DFT results

| Compound | Space group | Case | Theory | Remark | Result |
|---|---|---|---|---|---|
| S2Sn5Te3 | Cm, #8 | - | TPSS | doubtful: it includes the strain energy of another functional's geometry | energy of formation -0.36 eV per atom |
| Cr4TaTi | F-43m, #216 | +1% biaxial strain in the (110) plane | MACE-MPA-0 (machine-learned potential) | - | energy relative to the unstrained cell 2.270 meV/atom; mean in-plane stress, positive in tension 2.623 GPa |
| In4AlP4As | Imm2 | - | TPSSh | - | calculated smallest direct gap 1.397 eV |
| TaVGe | P4/nmm | - | PET-OMAD-S (machine-learned potential) | - | lowest optical phonon at the zone centre (negative if imaginary) 69.85 cm⁻¹ |
| AlAs2Ga3Sb2 | P3m1, #156 | - | hybrid DFT (HSE06) | doubtful: the gap is so narrow that the bands may be inverted | hole mass (harmonic mean over directions) 0.119 m_e |
| Pd3In | Pm-3m | - | DFT (LDA) | without LO-TO splitting | top optical phonon 213 cm⁻¹ |
| N2Pt | Pa-3, #205 | - | GW (G₀W₀@r2SCAN) | - | calculated band gap 2.19 eV |
| Al2Ga2GeSb2Te | C2 | - | HISS+SOC | - | volume 27.6 Å³ per atom |
| CIn2OZr4 | P-3m1, #164 | - | DFT-PBEsol | - | resistivity at 300 K 60.8 μΩ cm |
| Ag3TaSe4 | P-43m | - | DFT-PBEsol | without LO-TO splitting | top optical phonon 250 cm⁻¹ |
| AsCsK2O4 | I-42m, #121 | - | AM05 | doubtful | hole mass (harmonic mean over directions) 3.593 m_e |
| La4Pt4Sb3As | Imm2 | - | DFT (r2SCAN) | - | energy of formation -1.36 eV per atom |
| HfRuTe | F-43m, #216 | - | DFT-PBEsol | doubtful: two programs disagree under PBEsol | calculated band gap 0.10 eV |
| LiLu2NbO6 | R3, #146 | - | DFT (r2SCAN) | without LO-TO splitting | top optical phonon 725 cm⁻¹ |
| BaBiIn | P3m1, #156 | - | DFT-PBEsol | - | hole mass (harmonic mean over directions) 0.288 m_e; shear modulus (Hill average) 14.26 GPa; Young's modulus (Hill average) 37.09 GPa; elastic constant C11 59.63 GPa; elastic constant C12 22.12 GPa |
| Cs2Na3LiBiAs | Pm | - | PET-OMat-S (machine-learned potential) | - | shear modulus (Hill average) 6.05 GPa; Young's modulus (Hill average) 15.45 GPa; Poisson's ratio (Hill average) 0.278; longitudinal speed of sound in a polycrystal 2.362 km/s; transverse speed of sound in a polycrystal 1.311 km/s; elastic Debye temperature 130.6 K |